When the reaction Cl* + Hf(OtBu)4 → OtBu* + HfCl(OtBu)3 (Hf(OtBu)4 = tetrakis(tert-butoxo)hafnium) on chlorinated monoclinic HfO2(-111), with 2.3 terminal Cl and 6.9 bridging Cl per nm² (1.31 nm² cell) is calculated with ωB97M-V//r2SCAN+rVV10 (remark: not checked against measurements; includes the strain of a crowded layer), the ΔE<sub>r</sub> for forming the adsorbed products from the non-interacting reactants is -1.17 eV, the E(separated products) − E(separated reactants) is -0.37 eV and the byproduct desorption energy, E<sub>des</sub> is 0.80 eV.